When AgFeI4 (space group I-4) is calculated with DFT-LDA (remark: not the ground state; doubtful: the moment doesn't fit the electron count, so bands are partly filled on this k-mesh), the largest local magnetic moment (spin contribution) is 3.342 μB.
We ran DFT (PBEsol) on a (010) slab of CaZnAs (space group C2/m) (film 4.2 angstroms in thickness) and found that its E_vac − E_CBM is 2.9 eV.